Computed values

[r2SCAN+rVV10 on rescaled PBEsol geometries] hexagonal Co (space group P63/mmc), (0001) cleavage through a layer of interstitial He, Γ_He = 4.78 nm⁻² (1 per 4 primitive 2D cells), cell charge q = 0, cleaved between atomic planes spaced by 1.98 Å (remark: not checked against measurements): change in the relaxed work of separation per He atom (its segregation energy from the crystal to the new surface, negative if it embrittles) = -4.77 eV, relative change in the relaxed work of separation (from the pure crystal's) = -71.3 %, relaxed work of separation (both faces together) = 1.456 J/m²